Computed values

Crystal & Symmetry & Functional & Result \\
\hline
Mg4NiAg3 & P4/mmm & r2SCAN & interband contribution to ε2 at 3 eV 5.4; interband contribution to ε2 at 5 eV 2.8 \\
Zr2AuGa & P4/mmm & r2SCAN & interband contribution to ε2 at 0.5 eV 81; interband contribution to ε2 at 0.75 eV 49; interband contribution to ε2 at 1 eV 26; interband contribution to ε2 at 1.25 eV 20; interband contribution to ε2 at 1.5 eV 16; interband contribution to ε2 at 2 eV 13 \\
YAg4Ga2 & Cmmm & r2SCAN & interband contribution to ε2 at 3 eV 7.3; interband contribution to ε2 at 5 eV 7.4 \\
YRh6Zn5 & Immm & r2SCAN & interband contribution to ε2 at 0.5 eV 77; interband contribution to ε2 at 0.75 eV 30; interband contribution to ε2 at 1 eV 21; interband contribution to ε2 at 1.25 eV 20; interband contribution to ε2 at 1.5 eV 18; interband contribution to ε2 at 2 eV 17 \\
Ti3AgN & Cmcm & r2SCAN & interband contribution to ε2 at 0.5 eV 42; interband contribution to ε2 at 0.75 eV 44; interband contribution to ε2 at 1 eV 33; interband contribution to ε2 at 1.25 eV 26; interband contribution to ε2 at 1.5 eV 29; interband contribution to ε2 at 2 eV 19 \\
ZrMoP & P-62m & r2SCAN & interband contribution to ε2 at 3 eV 26; interband contribution to ε2 at 5 eV 9.0 \\
Ti4Ga5Sn & P4/m & r2SCAN & interband contribution to ε2 at 3 eV 15; interband contribution to ε2 at 5 eV 19 \\
CaY5Zn6 & Cmmm & r2SCAN & interband contribution to ε2 at 0.5 eV 36; interband contribution to ε2 at 0.75 eV 19; interband contribution to ε2 at 1 eV 13; interband contribution to ε2 at 1.25 eV 13; interband contribution to ε2 at 1.5 eV 16; interband contribution to ε2 at 2 eV 17 \\
Ca3Ni2As3 & Cmcm & r2SCAN & interband contribution to ε2 at 0.5 eV 33; interband contribution to ε2 at 0.75 eV 14; interband contribution to ε2 at 1 eV 9.7; interband contribution to ε2 at 1.25 eV 9.6; interband contribution to ε2 at 1.5 eV 13; interband contribution to ε2 at 2 eV 6.4 \\
BaYB12 & Fm-3m & r2SCAN & interband contribution to ε2 at 0.5 eV 25; interband contribution to ε2 at 0.75 eV 11; interband contribution to ε2 at 1 eV 3.5; interband contribution to ε2 at 1.25 eV 1.5; interband contribution to ε2 at 1.5 eV 0.89; interband contribution to ε2 at 2 eV 0.91 \\
Y2Ni2Ge3 & Cmcm & r2SCAN & interband contribution to ε2 at 3 eV 15; interband contribution to ε2 at 5 eV 11 \\
MgIn(BO3)2 & R-3 & r2SCAN & interband contribution to ε2 at 3 eV 0.68; interband contribution to ε2 at 5 eV 0.33 \\
Ca3In12Sn & P4/mmm & r2SCAN & interband contribution to ε2 at 3 eV 6.4; interband contribution to ε2 at 5 eV 3.2 \\
La4SbTe2S & P2/m & r2SCAN+rVV10 & interband contribution to ε2 at 0.5 eV 45; interband contribution to ε2 at 0.75 eV 23; interband contribution to ε2 at 1 eV 11; interband contribution to ε2 at 1.25 eV 5.1; interband contribution to ε2 at 1.5 eV 3.2; interband contribution to ε2 at 2 eV 3.6 \\
W2Ru3Ir3 & Pm & r2SCAN & interband contribution to ε2 at 3 eV 40; interband contribution to ε2 at 5 eV 14 \\
Zr2TaPt & P4/mmm & r2SCAN & interband contribution to ε2 at 0.5 eV 53; interband contribution to ε2 at 0.75 eV 54; interband contribution to ε2 at 1 eV 44; interband contribution to ε2 at 1.25 eV 35; interband contribution to ε2 at 1.5 eV 29; interband contribution to ε2 at 2 eV 23 \\
Cu2AuGa & I-4m2 & r2SCAN & interband contribution to ε2 at 0.5 eV 47; interband contribution to ε2 at 0.75 eV 37; interband contribution to ε2 at 1 eV 27; interband contribution to ε2 at 1.25 eV 23; interband contribution to ε2 at 1.5 eV 14; interband contribution to ε2 at 2 eV 8.8 \\
Y2Rh3Ge & R-3m & r2SCAN & interband contribution to ε2 at 0.5 eV 40; interband contribution to ε2 at 0.75 eV 44; interband contribution to ε2 at 1 eV 35; interband contribution to ε2 at 1.25 eV 34; interband contribution to ε2 at 1.5 eV 31; interband contribution to ε2 at 2 eV 24 \\
Sc5PS4 & Immm & r2SCAN & interband contribution to ε2 at 3 eV 3.1; interband contribution to ε2 at 5 eV 6.1 \\
Y5IrSe4 & I4/mmm & r2SCAN & interband contribution to ε2 at 0.5 eV 43; interband contribution to ε2 at 0.75 eV 30; interband contribution to ε2 at 1 eV 18; interband contribution to ε2 at 1.25 eV 7.3; interband contribution to ε2 at 1.5 eV 4.5; interband contribution to ε2 at 2 eV 4.8 \\
Tm3Ir3Ga8 & Immm & r2SCAN & interband contribution to ε2 at 0.5 eV 59; interband contribution to ε2 at 0.75 eV 32; interband contribution to ε2 at 1 eV 34; interband contribution to ε2 at 1.25 eV 26; interband contribution to ε2 at 1.5 eV 19; interband contribution to ε2 at 2 eV 19 \\
La2SiP & Cmcm & r2SCAN+rVV10 & interband contribution to ε2 at 3 eV 11; interband contribution to ε2 at 5 eV 7.1 \\
Mg3ZnGa3 & C2/m & r2SCAN & interband contribution to ε2 at 3 eV 16; interband contribution to ε2 at 5 eV 3.0 \\
Mg2IrPt & Fm-3m & r2SCAN & interband contribution to ε2 at 0.5 eV 26; interband contribution to ε2 at 0.75 eV 24; interband contribution to ε2 at 1 eV 22; interband contribution to ε2 at 1.25 eV 25; interband contribution to ε2 at 1.5 eV 24; interband contribution to ε2 at 2 eV 16 \\